First-principles data

[transition-state theory on r²SCAN+rVV10 (no better than guessing on published processes)] bare Mo(110) versus amorphous SiO2 with 4.1 OH per nm², initial uptake of tricarbonyl(cycloheptatriene)molybdenum after the inhibitor acetylacetone (enol) (100 Pa; a layer with a one-molecule gap in each cell wherever it stays), precursor at 10 Pa (remark: this method missed its lab check on sticking probabilities; first steps on ideal surfaces, not a film's selectivity; one patch of a glass that a learned potential made; the limits are for a further step that takes 1 s or no time; the slab has a lower form; this approach missed its lab check on selectivity; uptake on Mo(110) is rough; uptake on SiO2 may be too low): lower limit of log10 of the uptake rate on Mo(110) over that on SiO2 (150 °C) = 0.8, lower limit of log10 of the uptake rate on Mo(110) over that on SiO2 (250 °C) = -2.7, lower limit of log10 of the uptake rate on Mo(110) over that on SiO2 (350 °C) = -4.7, upper limit of log10 of the uptake rate on Mo(110) over that on SiO2 (150 °C) = 6.4, upper limit of log10 of the uptake rate on Mo(110) over that on SiO2 (250 °C) = 8.5, upper limit of log10 of the uptake rate on Mo(110) over that on SiO2 (350 °C) = 10.0